## corundum (Al₂O₃), carbon–carbon defect pair (C(O)–C(Al)), charge +3, C1 symmetry, local vibrational mode: the 2nd highest of 4, mainly a stretch of O-C
PBEsol at r2SCAN's lattice results
remark: its lab check passed, but had no case like this; the structure may be metastable in r2SCAN
ν_harm: 1098 1/cm

## clean Si(100)-p(2×2) with buckled dimers, GeH4 adsorbed, 1.18 nm² supercell
rev-vdW-DF2//r2SCAN+rVV10 results
remark: this method missed its lab check on desorption
ΔE_ads for the molecularly adsorbed state (negative = stable): -0.42 eV

## aqueous reaction between HF and Si(OH)F₂-CH₂SiH₃ (a cluster analogue of SiC or SiCO) that breaks the Si–C linkage, microsolvated by 3 extra waters, 1 mol/L etchant, associative route
ωB97M-V/SMD//B3LYP-D4 results
remark: this method missed its lab check
Eel(reactant complex) − Eel(separated reactants): -30.3 kJ mol⁻¹
electronic energy of the first transition state (Si–F bond formation with 2 hydrogen transfers) with respect to the isolated reactants: 7.4 kJ mol⁻¹
Eel(adduct intermediate) − Eel(separated reactants): -37.3 kJ mol⁻¹
electronic energy ΔEel of the second TS (H transfer with rupture of the Si–C bond) referenced to the infinitely separated reactants: 96.0 kJ mol⁻¹
electronic energy ΔE of the product complex referenced to the free reactants: -116.6 kJ mol⁻¹

## loss of SiH₃ from Ti(SiH₃)Cl₃ to give TiCl₃ in the gas phase
ωB97M-V//ωB97X-D3(BJ) results
remark: not checked against measurements
bond dissociation energy D_0: 1.60 eV

## 3C-SiC (F-43m) with As on 6.25% of the C sites (3.0×10²¹ cm⁻³), periodic array of neutral dopants, at the undoped r2SCAN lattice, no spin-orbit coupling
r2SCAN results
remark: not checked against measurements
Fermi energy measured from the bottom of the conduction band for rigid filling of the undoped host bands with as many electrons: 0.960 eV
D(EF) for rigid bands of the pure host at matched electron density: 5.6e+21 per eV per cm³

## gas-phase electron-impact dissociative ionization InCl₂(OSiH₃) + e⁻ → Cl⁺ + InCl(OSiH₃) + 2e⁻
ωB97M-V//ωB97X-D3(BJ) results
remark: not checked against measurements
thermodynamic threshold (T = 0 K): 16.69 eV

## gas-phase ligand exchange Cu(hfac)(vtms) + AlH3 → CuH(vtms) + AlH2(hfac), hfac: hexafluoroacetylacetonate, vtms: vinyltrimethylsilane, SiC5H12
ωB97M-V//ωB97X-D3(BJ) results
remark: not checked against measurements
ΔH_rxn at 298 K: -67.4 kJ mol⁻¹
reaction free energy ΔG at 100 °C and 1 bar: -79.4 kJ mol⁻¹
reaction free energy ΔG at 200 °C and 1 bar: -83.5 kJ mol⁻¹
reaction free energy ΔG at 300 °C and 1 bar: -87.8 kJ mol⁻¹
reaction free energy ΔG at 400 °C and 1 bar: -92.3 kJ mol⁻¹

## gas-phase dissociation ZnMe(iBu)⁺ → Zn(iBu) + CH3⁺
ωB97M-V//ωB97X-D3(BJ) results
remark: not checked against measurements
0 K dissociation energy: 4.52 eV

## amorphous SiO2 with 4.1 Si-CH3 per nm², etch step (*O)3Si(CH3) + HF(g) + H2O(g) → (*O)3SiF + CH4(g) + H2O(g) (HF replacing CH3, with H2O as the proton's relay), one Si at the site coordinated before the step to O at 1.62, 1.64 and 1.67 Å and C at 1.85 Å, 1.45 nm² simulation cell
ωB97M-V//r2SCAN+rVV10 results
remark: not checked against measurements; may include the release of crowding strain; one patch of a glass that a learned potential made; one site of one small amorphous model
ΔE_rxn (separated reactants → separated products): -1.64 eV
reaction energy with products still adsorbed, relative to the separated reactants: -2.01 eV
total desorption energy of both volatile products: 0.37 eV

## the reaction CO2* → CO* + O* on Si-terminated PtSi(011) (axes b < a < c)
harmonic transition-state theory on r2SCAN+rVV10//rev-vdW-DF2 results
remark: the same calculation in rev-vdW-DF2 missed its lab check on barriers; the surface itself rearranges
log10 of the reverse rate constant in s⁻¹ at 300 °C, per site at unit coverages: 11.1

## the reaction SiCl* + H* → HCl* + Si* on Cu(111)
rev-vdW-DF2 results
remark: this method missed its lab check; only an estimate, as no saddle converged
transition-state energy relative to the separately adsorbed reactants: 1.46 eV

## conversion of adsorbed HCOOH and adsorbed oxygen into adsorbed HCOO and adsorbed OH on Ru(101̄5)
optB88-vdW//rev-vdW-DF2 results
remark: the same calculation in rev-vdW-DF2 missed its lab check; the barrier may be too low, as DFT didn't follow the whole path
transition-state energy relative to the separately adsorbed reactants: 0.36 eV

## otherwise H-terminated Si(001)-(2×1), reaction SiH3CH3(g) → SiH2CH3* + H* (dissociative adsorption) at the two atoms of one dimer (bare Ge and bare Ge), 2.36 nm² surface cell
transition-state theory on HSE06-D3(BJ)//r2SCAN+rVV10 results
remark: r2SCAN+rVV10 missed its lab check on barriers
log10 of the rate constant in s⁻¹ from the adsorbed state at 800 °C: 9.6
log10 of the rate constant in s⁻¹ from the adsorbed state at 1000 °C: 10.0

## gaseous (SiMe2OMe)2O⁻, doublet, in loosely held pieces, anion of: 1,3-dimethoxytetramethyldisiloxane
ωB97X-D3(BJ) results
remark: the ion is at best metastable
zero-point energy EZP: 6.289 eV

## baddeleyite (ZrO₂), vacant oxygen site, charge +1, spin 1/2, on the O site with 3 Zr at a mean 2.09 Å, about C1 symmetry, nucleus: O with 4 Zr at 2.13 to 2.31 Å, 6.09 Å from the atom with the most spin
HSE06 results
integrated p spin density inside the atomic PAW sphere: 0.006 electrons

## polar orthorhombic (Pca21) HfO2 with La on 6.25% of the cation sites, Gd on 6.25% of the cation sites and compensating vacancies on 3.12% of the O sites, stress-free, one quasi-random Hf28La2Gd2O62 cell, lowest unconstrained path found for polarization reversal in 32 formula units
PBEsol results
remark: not checked against measurements
polarization switching barrier: 14.0 meV per formula unit